Computed values

Q: What does DFT-r2SCAN give for a (001)-oriented surface of I<sub>3</sub>MgTl [Pnma] (alternate slab termination)?
A: The γ<sub>surf</sub> is 0.18 J/m2.

Q: What does DFT-r2SCAN give for a (110)-oriented surface of chalcopyrite AsGa<sub>2</sub>P?
A: The γ<sub>surf</sub> is 0.81 J/m2.

Task: estimate the DFT-r2SCAN result for a (10-1)-oriented surface of Ga<sub>4</sub>Hf<sub>12</sub>N<sub>9</sub>Y<sub>6</sub> [C2/m].
Answer: γ<sub>surf</sub> 2.07 J/m2

Q: What does DFT-r2SCAN give for a (20-1)-oriented surface of Fe<sub>2</sub>Ni<sub>13</sub>O<sub>16</sub> [C2/m] (remark: may be polar)?
A: The γ<sub>surf</sub> is 1.15 J/m2.

Task: estimate the DFT-r2SCAN result for a (001)-oriented surface of AlGaHgLi<sub>2</sub>S<sub>5</sub> [C2].
Answer: γ<sub>surf</sub> 0.47 J/m2

Task: estimate the r²SCAN+rVV10 result for a (211)-oriented surface of GaI<sub>3</sub>In [P2<sub>1</sub>/c].
Answer: γ<sub>surf</sub> 0.17 J/m2

Task: estimate the DFT (LDA) result for a (001)-oriented surface of B<sub>2</sub>Pt<sub>5</sub>Sr<sub>2</sub> [P4/mmm].
Answer: γ<sub>surf</sub> 1.03 J/m2

Task: estimate the DFT-r2SCAN result for a (100)-oriented surface of AsBrLa<sub>4</sub>Sc<sub>4</sub>Se<sub>10</sub> [P1].
Answer: γ<sub>surf</sub> 0.61 J/m2

Q: What does DFT-r2SCAN give for a (151)-oriented surface of Bi<sub>3</sub>Ca<sub>2</sub>F<sub>20</sub>K<sub>3</sub>Sr<sub>2</sub> [Cmm2]?
A: The γ<sub>surf</sub> is 0.34 J/m2.

Task: estimate the r²SCAN+rVV10 result for the (102) surface of CsRbC2O4 [P21/c].
Answer: γ<sub>surf</sub> 0.35 J/m2

Task: estimate the DFT-r2SCAN result for a (110)-oriented surface of NiRh<sub>3</sub> [Pm-3m].
Answer: γ<sub>surf</sub> 2.43 J/m2

Task: estimate the DFT-r2SCAN result for a (110)-oriented surface of Hg<sub>2</sub>O<sub>7</sub>Ta<sub>2</sub> pyrochlore (remark: may be polar).
Answer: γ<sub>surf</sub> 1.28 J/m2

Q: What does DFT-PBEsol give for a (11-21)-oriented surface of dinickel germanide [P-62m] (treated as non-magnetic)?
A: The γ<sub>surf</sub> is 1.63 J/m2.

Task: estimate the DFT-r2SCAN result for a (311)-oriented surface of Ga<sub>2</sub>Zr [Cmmm].
Answer: γ<sub>surf</sub> 1.39 J/m2

Q: What does DFT-r2SCAN give for a (001)-oriented surface of Al<sub>2</sub>As<sub>2</sub>MgTe<sub>2</sub>Zn [P-42<sub>1</sub>m]?
A: The γ<sub>surf</sub> is 0.43 J/m2.

Task: estimate the DFT-r2SCAN result for the (010) surface of Lu2Mo3O12 [C2/c].
Answer: γ<sub>surf</sub> 0.45 J/m2

Task: estimate the DFT-r2SCAN result for a (111)-oriented surface of CuGaSr [P2<sub>1</sub>3].
Answer: γ<sub>surf</sub> 0.95 J/m2

Q: What does r²SCAN+D4 give for the (100) surface of LaBiO2I2 [P4mm] (remark: perhaps lowered by a distortion)?
A: The γ<sub>surf</sub> is 0.62 J/m2.

Q: What does DFT-r2SCAN give for the (010) surface of Zr2Fe3Ni [Pmma]?
A: The γ<sub>surf</sub> is 2.24 J/m2.

Q: What does r²SCAN+rVV10 give for a (310)-oriented surface of iridium trifluoride [Im-3] (remark: may be polar)?
A: The γ<sub>surf</sub> is 0.94 J/m2.

Q: What does r²SCAN+rVV10 give for a (101)-oriented surface of Cd<sub>4</sub>MgTe<sub>5</sub> [I-4m2]?
A: The γ<sub>surf</sub> is 0.45 J/m2.

Task: estimate the DFT-r2SCAN result for the (001) surface of K3AuO2 [Ibam].
Answer: γ<sub>surf</sub> 0.36 J/m2

Q: What does r²SCAN+rVV10 give for a (11-20)-oriented surface of wurtzite zinc sulfide [P6<sub>3</sub>mc]?
A: The γ<sub>surf</sub> is 0.64 J/m2.

Task: estimate the DFT-r2SCAN result for the (031) surface of NiPt2Si3 [Pnma] (no spin).
Answer: γ<sub>surf</sub> 1.34 J/m2

Task: estimate the DFT-r2SCAN result for a (010)-oriented surface of CsGaS<sub>2</sub>-mC16.
Answer: γ<sub>surf</sub> 0.11 J/m2

Task: estimate the DFT-r2SCAN result for a (110)-oriented surface of AgLa<sub>2</sub>LiO<sub>4</sub> [P4/mmm] (remark: may be polar).
Answer: γ<sub>surf</sub> 1.46 J/m2

Q: What does DFT-r2SCAN give for a (010)-oriented surface of CuNbO<sub>40</sub>Pb<sub>7</sub>Ti<sub>15</sub> [Cm]?
A: The γ<sub>surf</sub> is 0.84 J/m2.

Q: What does DFT-r2SCAN give for a (001)-oriented surface of Al<sub>5</sub>NiORh<sub>3</sub> [I-4m2] (treated as non-magnetic)?
A: The γ<sub>surf</sub> is 1.92 J/m2.

Task: estimate the DFT-PBEsol result for a (100)-oriented surface of AlIn<sub>5</sub>Rh<sub>3</sub>Te [Fmm2].
Answer: γ<sub>surf</sub> 1.10 J/m2

Task: estimate the DFT-PBEsol result for a (10-11)-oriented surface of AlN<sub>4</sub>Ta<sub>3</sub> [P6<sub>3</sub>/mmc].
Answer: γ<sub>surf</sub> 2.74 J/m2

Task: estimate the r²SCAN+rVV10 result for a (100)-oriented surface of Cs<sub>4</sub>Se<sub>4</sub>Zn [P2<sub>1</sub>/m].
Answer: γ<sub>surf</sub> 0.22 J/m2

Task: estimate the DFT-PBEsol result for a (10-12)-oriented surface of BHf<sub>5</sub>Ir<sub>3</sub> [P6<sub>3</sub>/mcm].
Answer: γ<sub>surf</sub> 2.03 J/m2